Cl segregant at the Σ11 (113)[1-10] STGB in fcc Ag (Ag substitutional site, 2.5 Å off the boundary plane, 1 solute/0.70 nm²) was studied in r2SCAN meta-GGA (remark: this method missed its lab check), where its E_seg relative to a substitutional site in bulk Ag (negative if bound) equals 0.01 eV. Within r2SCAN meta-GGA, boron monophosphide (BP) (F-43m) (tensile loading in the [110] direction, uniaxial stress state) (remark: past the first instability in r2SCAN) is found to have a minimum phonon frequency over q-points commensurate with a small supercell at a tensile strain of 22.5% (excluding acoustic modes at Γ, imaginary given as negative) of -6.17 THz. Within r²SCAN + Landauer transport, N impurity at the fcc Cu Σ9 (114)[1-10] symmetric tilt GB (interstitial site, solute coverage 0.92 atoms/nm²) (remark: this method missed its lab check on pure metals' clean boundaries; a lower structure may exist; may not be converged) is found to have an excess specific resistance relative to the clean boundary of 0.135 fΩ m², an areal resistance of 0.253 fΩ m², a R̄ of 22.3 % and an areal Landauer conductance of 0.8800 ×10¹⁵ S/m². Within transition-state theory with Eckart tunneling on ωB97M-V//ωB97X-D3(BJ), the gas-phase protolysis MoCl2F3 + HF → MoClF4 + HCl (remark: this method missed its lab check on rates) is found to have a log₁₀ reaction probability per collision (100 °C, high-pressure limit) of -4.0, a log₁₀ reaction probability per collision (200 °C, high-pressure limit) of -4.1, a log₁₀ reaction probability per collision (300 °C, high-pressure limit) of -4.2 and a log₁₀ reaction probability per collision (400 °C, high-pressure limit) of -4.2. Within ωB97M-V/C-PCM//B3LYP-D4, NH3-promoted Si–N hydrolysis of the silicon nitride model cluster Si(NHSiH3)(NH2)2-NHSiH3 in water (3 additional explicit H₂O, etchant at 1 mol L⁻¹, associative reaction path) (remark: this method missed its lab check; ωB97M-V's Si-N barriers are far below those from measured etch rates) is found to have an activation free energy at 25 °C (largest rise from the reactants or any earlier minimum) of 80.6 kJ/mol and a lg(k/s⁻¹) per bond from Eyring theory at 25 °C and c(etchant) = 1 mol/L of -1.3. the surface step TaBr5* + H* → TaBr4* + HBr* on the Al-terminated Al3Ta(110) surface carrying 17.2 preadsorbed H per nm² (1.4 nm² surface supercell) was studied in RPBE//rev-vdW-DF2 (remark: the barrier may be too high, as the path starts above the reactants' lowest state; the layer rearranges into a higher form than its reference, and a lower one may exist; close to its periodic image, so may depend on the cell's size; the search may have missed a lower arrangement of the layer; may include a further rebuilding of the surface; the path's real top is probably higher; only an estimate, as no saddle converged; the clean surface's value is doubtful), where its transition-state destabilization relative to the clean surface, both energies referenced to the gas (positive = less stable) equals 4.20 eV. diffusion of the pair of substitutional Zn and a vacancy on Si sites along the coincidence interface of tetragonal MoSi2(110) with Ti-terminated TiN(111) (periodic interface cell with 4:9 surface cells, 0.1° between the lattices, TiN strain 0.9% × 0.6%) was studied in DFT (PBEsol) (remark: the same calculation in r2SCAN missed its lab check; an idealized interface; may be too low, as the bulk's cell is small), where its energy of the defect at the boundary minus that of the same defect in bulk MoSi2 equals -1.63 eV. Within harmonic transition-state theory on rev-vdW-DF2, Zr(C2H5)I3* splitting into ZrI3* and C2H5* on the (110) facet of D0₂₃-ZrAl3, Al-terminated (remark: this method missed its lab check on barriers) is found to have a decadic logarithm of the forward rate coefficient in s⁻¹ at 200 °C of 6.7, a decadic logarithm of the forward rate coefficient in s⁻¹ at 300 °C of 7.9, a decadic logarithm of the forward rate coefficient in s⁻¹ at 400 °C of 8.7 and a log10 kb (s⁻¹ per site, unit coverages) at 300 °C of 8.6. an unsupported 5-cation-layer HfO2 (101) slab cleaved from the tetragonal P42/nmc phase (Miller indices referred to a 3.6 × 3.6 × 5.2 Å cell, 3 H2O adsorbed per 45 Å² surface cell on each side) was studied in one-shot HSE06 on r²SCAN+rVV10 orbitals and geometries (remark: the same calculation in r2SCAN+rVV10 missed its lab check; the bare film is only metastable; it may have no barrier to the lower form; only metastable), where its reaction energy per H2O taken up by the bare film (negative if exothermic) equals -1.142 eV. The recoil ejection of ZnCl from the surface of rearranged form of amorphous InGaZnO4 with OH, then modified (OH replaced by Cl: 6.9 per nm²) (kick along the outward normal to the group ZnCl as a whole with ligands that it shared with its neighbours, which has 3 Zn-O, 1 Zn-Cl and 2 Cl-Zn bonds to the surface and whose Zn lies 1.70 Å below the highest atom, 1.16 nm² cell at 0 K, one trajectory after a recoil of 13.2 eV) was studied in r²SCAN molecular dynamics (remark: a learned potential made the glass), where its kinetic energy of ZnCl along the surface normal at t = 87.88 fs equals 4.99 eV, its kinetic energy of ZnCl along the surface normal at t = 104.1 fs equals 3.94 eV, its kinetic energy of ZnCl along the surface normal at t = 122.69 fs equals 2.98 eV, its kinetic energy of ZnCl along the surface normal at t = 147.45 fs equals 2.04 eV, its kinetic energy of ZnCl along the surface normal at t = 174.27 fs equals 1.34 eV and its kinetic energy of ZnCl along the surface normal at t = 208.25 fs equals 1.07 eV. The reaction Y-O + NH3 → Y-NH2 + H-O of one molecule with one Y-O bond in amorphous Y2O3 (at one 2.12 Å bond picked for a low transition state, with the attacked Y bonded to 5 O, and the leaving O to 4 Y at angles of 96°, 98° and 160° to the bond) was studied in rev-vdW-DF2 on r²SCAN+rVV10 geometries (remark: not checked against measurements; a learned potential made the glass; other bonds change too; the search is unsure in glasses with a metal), where its pre-reactive complex energy relative to the separated reactants (free molecule and empty glass) equals -0.15 eV. an N vacancy near the pseudomorphic Al0.25Ga0.75N/GaN(0001) interface (1.6 Å into the Al0.25Ga0.75N from interface 2, the N face, (000-1), of GaN against Al0.25Ga0.75N) was studied in HSE06 hybrid DFT (remark: one site in one model; shallow levels aren't counted), where its equilibrium charge state with EF = E_VBM of GaN equals 3 e and its stable charge state for the Fermi level at the GaN conduction band minimum equals 0.00 e. Within PBEsol on rescaled r²SCAN geometries, the bound S–vacancy pair, with the vacancy on the Rh site, in rhodium aluminide (RhAl) (Pm-3m) (S coordinated by 8 Al and 5 Rh, vacancy formation energy included, S from H2S releasing H2, removed Rh referenced to elemental Rh) (remark: not checked against measurements) is found to have a dissolution energy neglecting zero-point vibrations of 3.66 eV and a heat of solution with the ZPE correction calculated in r2SCAN of 3.56 eV. The bound C–vacancy pair, with the vacancy on the Ni site, in nickel disilicide (NiSi2) (Fm-3m) (C–Si coordination number 4, E_f(V_Ni) included, reference states: diamond and elemental Ni) was studied in PBEsol on rescaled r²SCAN geometries (remark: not checked against measurements), where its dissolution energy neglecting zero-point vibrations equals 4.29 eV. Within r2SCAN meta-GGA, the 11 O atoms (those within 4 Å of the defect) at interstitial H (charge -1; as H on metal; nearest metals Ga at 1.6 Å, Ga at 2.5 Å, Zn at 2.6 Å, Ga at 2.9 Å and Ga at 3.1 Å) in amorphous gallium zinc oxide with an atomic Ga:Zn ratio of 2:1 (remark: not checked against measurements; a learned potential made the glass; usually not the lowest form at this charge; without the cell's charged background, about 0.2 eV higher per unit of positive charge) is found to have an average O 1s XPS binding-energy shift (initial-state approximation, referenced to the same atoms without the defect) of -0.27 eV. Within PBEsol ΔSCF on r²SCAN+rVV10 geometries, an O atom (in C6H17N2OZr; bonded to H and Zr, and to La of the surface; accepting an H bond from O) of the adsorbed product of the step O-Zr(NEtMe)3* + H2O → O-Zr(NEtMe)2(OH)* + HNEtMe (earlier: Zr(NEtMe)4 binds at O-H and loses NEtMe as HNEtMe) on hydroxylated (0001) surface of hexagonal La2O3 with 10.0 OH groups per nm² (adsorbed at an areal density of 0.83/nm²) (remark: its lab check passed, but had no case like this; one of several forms of this termination; the surface is metastable, as it has a lower form; the substrate's O line converged slowly; the product may have lower forms; a little less sure, as it converged slowly) is found to have an O 1s binding energy shift relative to the substrate peak of 2.71 eV.